formula, system, method, remark, change in the same atom's O 1s binding energy on introducing the defect [eV], "initial-state part of the defect-induced O 1s BE shift (same atom, with vs. without the defect) [eV]", final-state contribution to the O 1s core-level shift relative to the same atom without the defect [eV]
all-amorphous Al₂O₃-on-In₃GaZn₂O₈ stack, O atom (bonded to 1 H at 1.00 Å and 3 In at 2.23 to 2.33 Å; bonded to the added H; 5.8 Å into the amorphous In3GaZn2O8 from the interface) at an O vacancy with added 2 H (charge +4; 6.8 Å into the amorphous In3GaZn2O8 from the interface) in a stack, PBEsol ΔSCF on HSE06 geometries, atoms' shifts narrowly missed their lab check; one small model of the interface; includes a wider rearrangement of the stack; an unsure alignment; the passivant doesn't stay bonded at the defect; the defect has rebonded away from its first site, 1.50, 1.04, 0.46